Simulation summary

| Formula | System | Method | Remark | Result |
|---|---|---|---|---|
| nickel at the Σ5 (210)[001] symmetric tilt grain boundary in fcc copper | Cu-site substitution at the loosest site, GB area per solute 0.86 nm² | DFT-r2SCAN | this method missed its lab check | solute segregation energy, referenced to a substitutional site in bulk Cu (negative values favour segregation) 0.19 eV |
| W at the coincidence interface of Cu(111) with β-Si3N4(0001) | substituting on the most compressed Cu site, one solute atom per 0.50 nm², matched at 9:1 surface cells, rotated by 0°, Si3N4 strained by -0.3% and -0.3% | DFT-r2SCAN | not checked against measurements; an idealized interface, with no sites tried inside the Si3N4 | solute segregation energy, referenced to a substitutional site in bulk Cu (negative values favour segregation) 0.08 eV |
| Mn at the Cu(111)/α-quartz SiO2(0001) coincidence interface with O-terminated SiO2 | on the most strongly compressed Cu site, 0.66 nm²/solute, 4:1 matched surface cells, rotated 0°, SiO2 strained by 2.8%/2.8% | DFT-r2SCAN | not checked against measurements; an idealized interface, with no sites tried inside the SiO2 | solute segregation energy, referenced to a substitutional site in bulk Cu (negative values favour segregation) -0.04 eV |
| interfacial Cl in the coincidence cell of Cu(111) on Ta-terminated trigonal Ta2N(0001) | on the most strongly compressed Cu site, 0.72 nm²/solute, 13:9 matched surface cells, rotated 13.9°, Ta2N strained by -1.2%/-1.2% | DFT-r2SCAN | not checked against measurements; an idealized interface, with no sites tried inside the Ta2N | solute segregation energy, referenced to a substitutional site in bulk Cu (negative values favour segregation) -0.29 eV |
| Ti at the coincidence interface of Cu(111) with Ru(0001) | substituting for Cu 3.2 Å from the interface plane, one solute atom per 0.72 nm², matched at 13:12 surface cells, rotated by 16.1°, Ru strained by -2.7% and -2.7% | DFT-r2SCAN | not checked against measurements; an idealized interface, with no sites tried inside the Ru | solute segregation energy, referenced to a substitutional site in bulk Cu (negative values favour segregation) -0.21 eV |
| Ag at the coincidence interface of Cu(111) with C-terminated 3C-SiC(-1-1-1) | one solute atom per 0.72 nm², matched at 13:9 surface cells, rotated by 13.9°, SiC strained by -1.4% and -1.4% | DFT-r2SCAN | not checked against measurements; an idealized interface, with no sites tried inside the SiC | E_seg,min (from a bulk Cu substitutional site, negative if bound) -0.04 eV |
| interfacial Ru in the Cu(111)/N-TaN(0001) coincidence interface (N-terminated TaN, WC structure type) | most open Cu site, solute density 1/0.66 nm⁻², coincidence cell 4:3, twist 30°, ε(TaN) = -0.6%, -0.6% | DFT-r2SCAN | not checked against measurements; an idealized interface, with no sites tried inside the TaN | solute segregation energy, referenced to a substitutional site in bulk Cu (negative values favour segregation) 0.05 eV |
| Pd solute at the Cu(111)∥bcc-Ta(110) CSL interface | interfacial solute density of one atom per 0.78 nm², 14:10 surface cells in coincidence at 10.2°, tantalum layer strained by 3.1% and -2.7% | DFT-r2SCAN | not checked against measurements; an idealized interface, with no sites tried inside the Ta | E_seg,min (from a bulk Cu substitutional site, negative if bound) -0.42 eV |
| In at the Cu(111)/TiN(111) coincidence interface with N-terminated TiN | areal solute density 1/0.66 nm⁻², commensurate 4:3 surface cells, θ = 30°, ε(TiN) = -2.4%, -2.4% | RPBE | not checked against measurements; an idealized interface, with no sites tried inside the TiN | E_seg,min (from a bulk Cu substitutional site, negative if bound) -0.05 eV |